bare wurtzite ZnO(10-10), reaction ZnCl2(THF)2* + 2 H* (on O) → Zn vacancy holding 2 H + ZnCl2(THF)2(g) at a top Zn atom (originally bonded to 3 O), 1.34 nm² cell by r2SCAN+rVV10 (remark: not checked against measurements; a state may be metastable) => desorption energy of the etch product 3.16 eV
β-ZrF₄(100) slab, reaction Zr(CF3COO)* + 3 F* → Zr vacancy + ZrF3(CF3COO)(g) at a top Zr atom (originally bonded to 6 F), surface unit cell of 1.54 nm² by HSE06-D3(BJ)//r2SCAN+rVV10 (remark: not checked against measurements) => desorption energy of the etch product 3.75 eV
NiCl₂(10-14) surface, reaction Ni(NMe2)* + Cl* → Ni vacancy + NiCl(NMe2)(g) at a top Ni atom (originally bonded to 5 Cl), surface unit cell of 1.44 nm² by r2SCAN+rVV10 (remark: not checked against measurements) => desorption energy of the etch product 3.46 eV
fluorinated β-Ga2O3(010), with 11.6 F per nm², reaction Ga(NH3)2* + 3 F* → Ga vacancy + GaF3(NH3)2(g) at a top Ga atom (originally bonded to 3 F and 2 O), 1.37 nm² cell by ωB97M-V//r2SCAN+rVV10 (remark: not checked against measurements; a state may be metastable; the surface is metastable, as it has a lower form) => desorption energy of the etch product 4.65 eV
GaF₃(01-12) (5-fold-coordinated site), reaction Ga(OCH3)2* + F* → Ga vacancy + GaF(OCH3)2(g) at a top Ga atom (originally bonded to 5 F), surface unit cell of 2.01 nm² by RPBE//r2SCAN+rVV10 (remark: not checked against measurements; a state may be metastable) => desorption energy of the etch product 2.05 eV
LaF₃(0001) surface, reaction La(acnac)* + 2 F* → La vacancy + LaF2(acnac)(g) (acnac = 4-iminopent-2-en-2-olate) at a top La atom (originally bonded to 9 F), surface unit cell of 1.33 nm² by rev-vdW-DF2//r2SCAN+rVV10 (remark: not checked against measurements) => desorption energy of the etch product 5.04 eV
CoCl₂(10-14) slab with one more CoCl₂ unit, reaction Co(Me2amd)2* → Co(Me2amd)2(g) (Me2amd = N,N'-dimethylacetamidinate) at the added Co atom (originally bonded to 4 Cl), surface unit cell of 1.49 nm² by RPBE//r2SCAN+rVV10 (remark: not checked against measurements; another spin state is close in energy; its electronic state is in doubt) => desorption energy of the etch product 0.23 eV
Cl-terminated m-HfO₂(-111) (9.2 Cl nm⁻²), reaction Hf(N2H4)* + 4 Cl* → Hf vacancy + HfCl4(N2H4)(g) at a top Hf atom (originally bonded to 4 O and 3 Cl), surface unit cell of 1.31 nm² by rev-vdW-DF2//r2SCAN+rVV10 (remark: not checked against measurements; includes the strain of a crowded layer; may include a rearrangement of the surface) => desorption energy of the etch product 1.97 eV